Calculated properties

Compound; System; Theory; Remark; NQCC C_Q for ¹⁷O [MHz]; Quadrupole asymmetry parameter η
indium zinc oxide (amorphous, 1 In per 3 Zn); "O atom (bonded to 2 In and 1 Zn; to 2 In and 2 Zn without the defect; 1.64 Å from the defect) at interstitial H (charge +1; as a hydroxyl; nearest metals Zn at 2.2 Å, Zn at 2.5 Å, In at 2.7 Å, In at 2.8 Å and Zn at 2.8 Å)"; r²SCAN; "such values missed their lab check; a learned potential made the glass"; 2.92; 0.61